r2SCAN+SOC run on Mn₂Ag intermetallic (No. 139) (remark: not the ground state) finished: magnetic moment per atom = 2.56 μB per atom
PBEsol run on W₂CrMn₃ intermetallic (No. 166) finished: magnetic moment per atom = 0.08 μB per atom
SOGGA11 run on zinc manganese chromium oxide ZnMn₂CrO₆ (No. 146) finished: magnetic moment per atom = 0.40 μB per atom
DSH run on lead manganese tungsten oxide PbMnWO₆ (No. 149), keeping the BaMnWO₆ lattice finished: magnetic moment per atom = 0.33 μB per atom
r²SCAN run on scandium manganese selenide ScMnSe₃ (No. 62) finished: magnetic moment per atom = 0.80 μB per atom
vdW-DF2 run on potassium rhodium oxide K₃RhO₄ (No. 139) finished: magnetic moment per atom = 0.25 μB per atom
HSE06 run on strontium osmium iron oxide SrOsFeO₆ (No. 162) (remark: not the ground state) finished: magnetic moment per atom = 0.32 μB per atom
BLYP run on Ru9Co (P-6m2) finished: magnetic moment per atom = 0.12 μB per atom
PBEsol run on iron nitride Fe₄N₃ (No. 139), FM finished: magnetic moment per atom = 1.09 μB per atom
r²SCAN run on cubic NiO, (001) biaxial strain, ε∥ = +1.6%, ε⊥ = 0 (remark: not the ground state) finished: magnetic moment per atom = 1.00 μB per atom
r²SCAN run on chromium molybdenum oxide CrMoO₆ (No. 123), keeping the WMoO₆ lattice finished: magnetic moment per atom = 0.00 μB per atom
HISS run on BaCr2O5 (Pmmn), +3% uniaxial strain along [001] finished: magnetic moment per atom = 0.00 μB per atom
r²SCAN run on ScIrCoSn (F-43m) finished: magnetic moment per atom = 0.27 μB per atom
r²SCAN run on C₂H₈MnN₂O₄Te₂ (No. 14), pressurized to 8 GPa finished: magnetic moment per atom = 0.26 μB per atom
PBEsol run on strontium iron ruthenium oxide SrFeRuO₆ (No. 162) (remark: doubtful: the run may have ended in a false, metastable or unconverged electronic or spin state) finished: magnetic moment per atom = 0.31 μB per atom
r²SCAN run on Sc4RhCo2Cd (R-3m) finished: magnetic moment per atom = 0.17 μB per atom